Calculated properties

| compound | symmetry | method | density [g/cm³] | energy above competing phases [meV/atom] | cohesive energy [eV/atom] | states at Fermi level [per eV per atom] |
|---|---|---|---|---|---|---|
| LiTiPd6 | #123 | r²SCAN | 9.86 | 10 | 4.33 | 1.00 |